r2SCAN+rVV10 gives the reaction O-H* + CoCp(CO)2 → O-Co(CO)2* + CpH (CoCp(CO)2 = dicarbonyl(cyclopentadienyl)cobalt) on amorphous Al2O3 with 7.2 OH/nm² (1.11 nm² supercell) (remark: one patch of a glass that a learned potential made; the slab has a lower form) an interatomic distance across the newly formed Co–O bond in the relaxed product of 1.91 Å.